Relaxed structures from a DFT study of Cd on Zn's site at the Te core of the 30° Shockley partial in ZnTe (F-43m)

They can include metastable forms and reference structures, such as a clean host or a free molecule. Learned potentials proposed many of the starting structures, and made any amorphous part.

Carriers that the clean core traps (288 Te and 288 Zn atoms, charge +2), relaxed in r2SCAN:
576
Lattice="23.1802 -21.2111 1.0321 21.8721 21.2111 -1.1864 0 0 17.2967" pbc="T T T"
Te 11.88 10.123 -0.567
Zn 14.389 10.997 -0.452
Zn 29.385 11.045 -0.522
Te 29.381 13.672 -0.479
Te 16.924 6.589 -0.393
Zn 19.424 7.474 -0.351
Zn 26.924 7.515 -0.408
Te 19.411 10.126 -0.38
Te 26.903 10.15 -0.426
Zn 21.908 11.014 -0.373
Te 14.419 13.664 -0.442
Zn 16.933 14.536 -0.362
Zn 24.42 14.557 -0.374
Zn 24.514 3.974 -0.266
Te 24.448 6.614 -0.347
Te 21.924 13.664 -0.346
Te 24.467 17.205 -0.295
Zn 19.514 18.094 -0.252
Te 27.228 -0.456 -0.062
Zn 22.222 0.439 -0.084
Zn 29.662 0.5 -0.077
Te 17.42 -3.985 0.148
Zn 27.426 -3.107 0.145
Te 15.005 -7.52 0.349
Te 32.584 -3.912 0.277
Zn 12.441 -3.144 0.341
Zn 32.566 -6.605 0.373
Zn 10.003 -6.682 0.585
Te 9.982 -4.064 0.656
Te 40.176 -4.016 0.75
Zn 35.125 -3.139 0.652
Zn 5.09 -3.106 0.837
Te 42.846 -0.459 0.925
Te 5.206 -0.452 0.999
Te 35.368 -0.451 0.952
Zn 40.378 0.452 0.97
Zn 2.745 0.471 1.053
Te 40.561 3.096 1.182
Zn 5.513 3.989 1.299
Zn 35.693 4.094 1.334
Te 35.678 6.704 1.406
Zn 33.17 0.727 1.542
Zn 8.103 7.484 1.483
Te 10.692 3.001 1.577
Te 33.183 3.285 1.599
Zn 30.652 7.571 1.613
Te 30.648 10.191 1.624
Zn 13.177 3.933 1.72
Te 13.155 6.591 1.669
Te 28.189 6.642 1.749
Te 15.653 10.128 1.721
Zn 25.651 11.03 1.744
Zn 28.148 14.561 1.7
Zn 28.223 4.012 1.823
Te 20.695 6.604 1.82
Zn 15.66 7.469 1.756
Zn 23.184 7.493 1.812
Te 23.162 10.137 1.787
Zn 18.158 11.006 1.778
Te 18.182 13.662 1.8
Te 25.658 13.672 1.776
Zn 20.686 14.55 1.822
Te 18.272 3.073 1.868
Te 25.776 3.082 1.905
Zn 20.762 3.958 1.898
Te 20.745 17.202 1.9
Zn 23.25 18.108 1.884
Te 15.982 -0.469 2.078
Te 23.487 -0.454 2.095
Te 30.964 -0.442 2.112
Zn 11.155 0.375 2.058
Zn 18.461 0.434 2.052
Zn 25.955 0.445 2.081
Te 26.164 -18.098 2.291
Zn 21.194 -17.208 2.317
Te 21.164 -3.976 2.263
Te 28.73 -3.969 2.334
Zn 16.159 -3.106 2.304
Zn 23.651 -3.099 2.255
Te 21.255 -14.564 2.392
Te 28.757 -14.57 2.409
Zn 23.759 -13.677 2.378
Te 23.776 -11.028 2.395
Zn 26.28 -10.153 2.417
Zn 18.782 -10.141 2.429
Te 18.746 -7.501 2.402
Te 26.268 -7.497 2.377
Zn 21.237 -6.622 2.355
Zn 28.774 -6.636 2.432
Zn 31.24 -3.119 2.386
Zn 16.308 -13.65 2.478
Te 31.302 -11.059 2.505
Te 16.287 -11.021 2.512
Zn 13.75 -6.666 2.524
Te 13.705 -4.037 2.471
Zn 33.81 -10.183 2.609
Te 33.826 -7.503 2.559
Zn 11.278 -10.171 2.676
Te 11.266 -7.549 2.717
Zn 36.347 -6.668 2.746
Te 36.4 -3.996 2.817
Zn 8.789 -3.119 2.857
Zn 38.938 -3.129 2.916
Te 6.302 -4.012 2.972
Te 8.848 -0.485 3.045
Te 39.105 -0.466 3.113
Zn 36.672 0.503 3.137
Zn 44.104 0.455 3.102
Te 1.528 -0.447 3.217
Zn 6.432 0.507 3.161
Zn 39.36 4.014 3.358
Te 6.779 3.122 3.462
Te 36.854 3.124 3.469
Zn 9.353 3.963 3.638
Zn 34.427 7.569 3.591
Te 9.353 6.614 3.67
Zn 31.886 4.122 3.781
Te 31.923 6.725 3.759
Zn 11.875 7.462 3.811
Te 11.884 10.135 3.761
Zn 29.387 11.051 3.801
Te 29.388 13.68 3.844
Te 14.508 3.068 3.922
Te 16.934 6.605 3.935
Zn 26.924 7.516 3.915
Te 19.414 10.133 3.945
Te 26.905 10.152 3.898
Zn 14.393 11.002 3.875
Te 14.421 13.667 3.883
Zn 24.423 14.562 3.95
Te 29.487 3.119 3.991
Zn 17.002 3.958 4.014
Te 24.447 6.614 3.976
Zn 19.433 7.484 3.976
Zn 21.912 11.019 3.952
Te 21.927 13.669 3.978
Zn 16.934 14.537 3.963
Te 24.474 17.211 4.03
Te 22.036 3.077 4.076
Zn 24.51 3.973 4.056
Zn 19.513 18.093 4.072
Te 19.731 -0.453 4.237
Zn 22.209 0.437 4.234
Zn 29.664 0.5 4.248
Te 12.371 -0.504 4.335
Te 27.23 -0.455 4.264
Zn 14.802 0.453 4.254
Te 24.931 -3.975 4.434
Zn 19.895 -3.095 4.413
Te 22.418 -18.108 4.47
Zn 24.931 -17.209 4.464
Te 25.002 -14.561 4.537
Te 22.498 -7.499 4.522
Zn 24.995 -6.627 4.527
Te 17.416 -3.985 4.472
Zn 27.426 -3.106 4.469
Te 17.523 -14.56 4.626
Zn 20.022 -13.672 4.562
Zn 27.518 -13.69 4.576
Te 20.025 -11.028 4.586
Te 27.54 -11.032 4.586
Zn 22.523 -10.148 4.556
Te 30.059 -7.499 4.61
Zn 17.488 -6.627 4.565
Te 32.584 -3.914 4.6
Zn 12.452 -3.127 4.626
Zn 15.035 -10.154 4.687
Zn 30.055 -10.174 4.662
Te 15.005 -7.523 4.68
Zn 32.565 -6.608 4.697
Te 12.538 -11.022 4.822
Zn 10.017 -6.688 4.899
Te 10.01 -4.065 4.963
Zn 35.125 -3.14 4.976
Te 40.176 -4.015 5.074
Zn 5.098 -3.098 5.155
Te 42.839 -0.46 5.245
Te 35.369 -0.452 5.277
Te 5.262 -0.446 5.336
Zn 10.083 0.386 5.32
Zn 40.373 0.453 5.291
Zn 2.784 0.464 5.397
Te 40.559 3.097 5.506
Zn 5.529 3.983 5.634
Zn 35.694 4.093 5.658
Te 35.679 6.702 5.73
Te 10.582 2.999 5.798
Zn 8.114 7.465 5.845
Zn 33.172 0.727 5.867
Te 33.184 3.285 5.924
Zn 30.651 7.573 5.936
Te 30.648 10.193 5.948
Zn 13.139 3.855 6.028
Te 13.127 6.54 5.991
Te 15.644 10.11 6.046
Zn 28.145 14.556 6.024
Zn 28.222 4.012 6.146
Te 20.699 6.607 6.145
Te 28.189 6.643 6.073
Zn 15.633 7.444 6.081
Zn 23.187 7.494 6.136
Te 23.163 10.138 6.111
Zn 18.149 10.996 6.104
Zn 25.651 11.028 6.068
Te 18.178 13.654 6.125
Te 25.656 13.669 6.1
Zn 20.682 14.545 6.146
Te 18.283 3.075 6.199
Te 25.774 3.082 6.228
Zn 20.77 3.962 6.226
Te 20.742 17.198 6.224
Zn 23.245 18.104 6.207
Te 16.025 -0.468 6.429
Te 23.481 -0.453 6.415
Te 30.966 -0.442 6.437
Zn 18.492 0.437 6.395
Zn 25.95 0.445 6.403
Te 26.177 -18.102 6.62
Zn 21.191 -17.207 6.64
Te 21.162 -3.976 6.585
Zn 16.153 -3.113 6.63
Zn 23.65 -3.098 6.579
Te 21.253 -14.564 6.715
Te 28.764 -14.576 6.746
Zn 23.757 -13.676 6.699
Te 23.775 -11.026 6.718
Zn 26.279 -10.152 6.739
Te 18.746 -7.5 6.726
Te 26.268 -7.496 6.699
Zn 21.237 -6.622 6.679
Te 28.73 -3.968 6.657
Zn 31.24 -3.119 6.71
Zn 16.309 -13.651 6.803
Te 31.305 -11.071 6.843
Te 16.289 -11.023 6.837
Zn 18.783 -10.14 6.754
Zn 13.747 -6.645 6.845
Zn 28.773 -6.634 6.752
Te 13.69 -4.016 6.794
Zn 33.808 -10.181 6.937
Te 33.825 -7.502 6.884
Zn 11.277 -10.161 7.002
Te 11.263 -7.537 7.048
Zn 36.347 -6.667 7.071
Te 36.401 -3.995 7.142
Zn 8.789 -3.155 7.141
Zn 38.939 -3.128 7.24
Te 6.297 -4.019 7.295
Te 8.954 -0.568 7.426
Te 39.108 -0.465 7.439
Zn 44.093 0.457 7.418
Te 1.511 -0.451 7.529
Zn 6.515 0.439 7.54
Zn 36.674 0.503 7.463
Zn 39.361 4.014 7.684
Te 6.783 3.073 7.802
Te 36.855 3.124 7.794
Zn 34.427 7.568 7.913
Zn 9.361 3.824 7.988
Te 9.368 6.524 8.014
Zn 31.885 4.122 8.105
Te 31.923 6.726 8.083
Zn 11.868 7.447 8.131
Te 11.88 10.123 8.082
Zn 29.385 11.045 8.126
Te 14.469 3.038 8.245
Zn 26.924 7.515 8.24
Te 26.902 10.15 8.223
Zn 14.389 10.997 8.196
Te 14.419 13.664 8.206
Te 29.38 13.672 8.169
Te 29.485 3.119 8.314
Zn 16.971 3.935 8.329
Te 16.924 6.589 8.256
Te 24.448 6.614 8.301
Zn 19.424 7.474 8.297
Te 19.411 10.126 8.269
Zn 21.908 11.014 8.275
Te 21.924 13.664 8.302
Zn 16.933 14.536 8.287
Zn 24.42 14.557 8.274
Te 22.041 3.077 8.402
Zn 24.513 3.974 8.382
Te 24.468 17.205 8.353
Zn 19.515 18.094 8.396
Zn 14.689 0.401 8.533
Te 12.241 -0.579 8.583
Te 19.747 -0.455 8.572
Te 27.228 -0.456 8.587
Zn 22.221 0.438 8.564
Zn 29.662 0.5 8.571
Zn 19.897 -3.098 8.738
Te 22.415 -18.107 8.791
Zn 24.927 -17.207 8.781
Te 22.498 -7.499 8.846
Te 17.419 -3.985 8.797
Te 24.931 -3.976 8.758
Zn 27.426 -3.107 8.793
Te 24.998 -14.56 8.858
Zn 20.024 -13.672 8.887
Zn 27.509 -13.681 8.896
Te 20.026 -11.028 8.91
Te 27.537 -11.025 8.908
Zn 22.524 -10.148 8.881
Te 30.057 -7.489 8.933
Zn 17.488 -6.626 8.89
Zn 24.996 -6.629 8.851
Te 32.584 -3.912 8.925
Te 17.524 -14.561 8.951
Zn 15.035 -10.151 9.008
Zn 30.05 -10.158 8.981
Te 15.004 -7.52 8.997
Zn 32.566 -6.605 9.021
Zn 12.439 -3.145 8.99
Te 12.538 -11.023 9.144
Zn 10.002 -6.682 9.234
Te 9.981 -4.064 9.304
Zn 35.125 -3.14 9.3
Te 40.176 -4.016 9.398
Zn 5.09 -3.106 9.484
Te 5.208 -0.452 9.647
Te 35.367 -0.452 9.6
Te 42.847 -0.459 9.573
Zn 40.379 0.452 9.618
Zn 2.747 0.47 9.701
Te 40.562 3.096 9.831
Zn 5.513 3.988 9.947
Zn 35.693 4.094 9.982
Te 35.678 6.704 10.054
Zn 8.103 7.483 10.131
Zn 33.169 0.727 10.19
Te 10.692 3.002 10.226
Te 33.183 3.285 10.248
Te 13.155 6.592 10.318
Zn 30.652 7.572 10.261
Te 30.648 10.191 10.273
Zn 28.148 14.561 10.348
Zn 13.176 3.933 10.367
Te 28.189 6.642 10.397
Zn 15.66 7.47 10.404
Te 15.654 10.128 10.369
Te 23.162 10.137 10.436
Zn 18.158 11.006 10.427
Zn 25.651 11.03 10.393
Te 18.182 13.662 10.449
Te 25.657 13.672 10.425
Te 18.271 3.073 10.516
Zn 20.761 3.958 10.546
Zn 28.223 4.012 10.471
Te 20.694 6.604 10.468
Zn 23.184 7.493 10.46
Zn 20.686 14.55 10.47
Te 20.745 17.202 10.549
Zn 23.25 18.108 10.532
Te 25.775 3.082 10.553
Te 15.98 -0.469 10.726
Te 23.486 -0.454 10.743
Zn 11.153 0.376 10.706
Zn 18.459 0.433 10.701
Zn 25.955 0.445 10.729
Te 30.964 -0.442 10.76
Te 26.164 -18.099 10.94
Te 21.163 -3.977 10.911
Zn 23.651 -3.099 10.903
Zn 21.194 -17.208 10.965
Te 21.255 -14.564 11.04
Zn 23.759 -13.678 11.026
Te 23.776 -11.028 11.044
Te 26.268 -7.497 11.025
Zn 21.238 -6.622 11.003
Te 28.73 -3.969 10.982
Zn 16.157 -3.106 10.952
Zn 31.24 -3.119 11.034
Te 28.757 -14.571 11.058
Zn 16.308 -13.65 11.126
Zn 26.28 -10.154 11.066
Zn 18.782 -10.141 11.077
Te 18.746 -7.501 11.05
Zn 28.774 -6.636 11.08
Te 13.704 -4.038 11.12
Te 31.303 -11.059 11.153
Te 16.287 -11.021 11.16
Te 33.826 -7.503 11.207
Zn 13.75 -6.666 11.173
Zn 11.278 -10.171 11.325
Zn 33.81 -10.183 11.258
Te 11.266 -7.548 11.366
Zn 36.347 -6.668 11.394
Te 36.4 -3.996 11.465
Zn 8.788 -3.118 11.505
Te 6.301 -4.012 11.62
Zn 38.938 -3.129 11.564
Te 8.847 -0.484 11.694
Te 39.105 -0.465 11.761
Zn 6.432 0.507 11.809
Zn 36.672 0.503 11.785
Zn 44.104 0.455 11.75
Te 1.528 -0.447 11.865
Zn 39.36 4.014 12.006
Te 6.779 3.123 12.111
Te 36.854 3.124 12.117
Zn 34.427 7.568 12.239
Zn 9.352 3.963 12.286
Te 9.353 6.614 12.319
Zn 31.886 4.121 12.43
Te 31.924 6.725 12.407
Te 11.884 10.135 12.409
Zn 29.387 11.052 12.45
Zn 11.875 7.462 12.459
Te 26.905 10.152 12.546
Zn 14.393 11.002 12.523
Te 14.421 13.667 12.532
Te 29.388 13.68 12.492
Te 14.507 3.068 12.57
Te 29.486 3.119 12.639
Te 16.934 6.605 12.584
Te 24.447 6.614 12.624
Zn 19.433 7.484 12.624
Zn 26.924 7.516 12.563
Te 19.414 10.133 12.593
Zn 21.912 11.019 12.6
Te 21.927 13.669 12.627
Zn 16.934 14.537 12.612
Zn 24.423 14.563 12.598
Te 22.036 3.077 12.724
Zn 17.002 3.958 12.662
Zn 24.51 3.973 12.705
Te 24.473 17.211 12.679
Zn 19.513 18.093 12.72
Te 19.73 -0.453 12.885
Te 27.23 -0.455 12.912
Zn 22.209 0.437 12.882
Zn 14.801 0.453 12.902
Zn 29.664 0.5 12.897
Te 12.369 -0.504 12.984
Te 22.418 -18.108 13.118
Zn 24.93 -17.209 13.112
Te 17.416 -3.985 13.12
Te 24.931 -3.975 13.083
Zn 19.895 -3.095 13.061
Zn 27.426 -3.106 13.117
Te 25.002 -14.561 13.185
Zn 20.022 -13.671 13.21
Zn 27.518 -13.69 13.224
Te 20.025 -11.028 13.234
Te 27.54 -11.032 13.234
Zn 22.523 -10.148 13.204
Te 22.498 -7.499 13.17
Zn 17.488 -6.627 13.213
Zn 24.996 -6.627 13.175
Te 32.583 -3.914 13.249
Te 17.523 -14.56 13.274
Zn 15.036 -10.154 13.335
Zn 30.055 -10.174 13.31
Te 15.006 -7.524 13.328
Te 30.058 -7.499 13.259
Zn 32.565 -6.608 13.345
Zn 12.451 -3.128 13.273
Te 12.538 -11.022 13.471
Zn 10.017 -6.687 13.548
Te 10.008 -4.064 13.612
Zn 35.125 -3.14 13.624
Te 40.175 -4.015 13.723
Zn 5.097 -3.098 13.803
Te 35.369 -0.452 13.925
Te 42.838 -0.46 13.893
Zn 40.372 0.453 13.939
Te 5.26 -0.446 13.984
Zn 10.08 0.386 13.969
Zn 2.782 0.464 14.046
Te 40.559 3.097 14.154
Zn 5.528 3.984 14.281
Zn 35.694 4.092 14.307
Te 10.581 2.999 14.447
Te 35.679 6.702 14.378
Zn 33.171 0.727 14.515
Zn 8.114 7.466 14.493
Te 33.183 3.285 14.572
Te 13.127 6.54 14.64
Zn 30.652 7.573 14.585
Te 30.649 10.194 14.596
Zn 13.138 3.855 14.677
Te 28.189 6.643 14.721
Zn 15.633 7.444 14.729
Te 15.644 10.109 14.694
Zn 25.652 11.029 14.716
Te 25.656 13.67 14.748
Zn 28.146 14.557 14.673
Te 18.283 3.075 14.847
Zn 28.222 4.012 14.795
Te 20.699 6.607 14.793
Zn 23.187 7.494 14.785
Te 23.163 10.138 14.76
Zn 18.149 10.996 14.752
Te 18.177 13.654 14.773
Zn 20.681 14.545 14.795
Te 25.774 3.083 14.877
Zn 20.77 3.962 14.874
Te 20.741 17.198 14.872
Zn 23.245 18.104 14.855
Zn 18.492 0.438 15.043
Te 16.026 -0.468 15.077
Te 23.481 -0.453 15.063
Te 30.965 -0.442 15.085
Zn 25.951 0.445 15.051
Te 21.163 -3.976 15.233
Zn 23.65 -3.098 15.227
Te 26.176 -18.101 15.268
Zn 21.19 -17.207 15.288
Zn 23.757 -13.675 15.348
Te 26.268 -7.496 15.348
Zn 21.237 -6.622 15.327
Te 28.73 -3.968 15.305
Zn 16.154 -3.113 15.278
Te 21.253 -14.564 15.363
Te 28.764 -14.575 15.395
Te 23.775 -11.026 15.366
Zn 26.279 -10.152 15.387
Zn 18.783 -10.141 15.402
Te 18.746 -7.5 15.374
Zn 28.773 -6.634 15.4
Te 13.691 -4.017 15.441
Zn 31.24 -3.119 15.358
Zn 16.31 -13.652 15.451
Te 31.305 -11.07 15.491
Te 16.289 -11.023 15.485
Te 33.825 -7.502 15.533
Zn 13.747 -6.646 15.493
Zn 33.808 -10.18 15.585
Zn 11.277 -10.161 15.651
Te 11.264 -7.537 15.696
Zn 36.346 -6.667 15.719
Te 36.401 -3.995 15.79
Zn 8.789 -3.152 15.791
Te 6.297 -4.018 15.944
Zn 38.938 -3.128 15.889
Te 8.952 -0.565 16.077
Te 39.107 -0.465 16.087
Zn 36.674 0.503 16.111
Zn 44.091 0.457 16.066
Te 1.509 -0.45 16.177
Zn 6.511 0.44 16.188
Zn 39.36 4.014 16.332
Te 36.855 3.124 16.442
Te 6.782 3.074 16.45
Zn 9.361 3.825 16.637
Zn 34.427 7.567 16.561
Te 9.368 6.525 16.662
Te 31.923 6.725 16.731
Zn 31.885 4.122 16.753
Zn 11.867 7.448 16.78
Te 14.469 3.038 16.893
Te 29.485 3.119 16.962
Zn 16.972 3.935 16.978
Te 22.041 3.078 17.051
Te 12.242 -0.578 17.23
Te 19.748 -0.454 17.22
Zn 14.69 0.401 17.182
Te 22.414 -18.107 17.439
Zn 24.927 -17.207 17.43
Te 24.931 -3.975 17.406
Zn 19.898 -3.098 17.386
Te 24.997 -14.559 17.506
Zn 20.024 -13.672 17.535
Zn 27.508 -13.68 17.545
Zn 22.524 -10.148 17.529
Te 22.498 -7.499 17.494
Zn 17.488 -6.626 17.539
Zn 24.996 -6.628 17.5
Te 17.524 -14.561 17.6
Te 20.026 -11.029 17.559
Te 27.537 -11.024 17.556
Zn 30.05 -10.158 17.629
Te 30.057 -7.488 17.581
Zn 15.036 -10.151 17.657
Te 12.539 -11.023 17.792
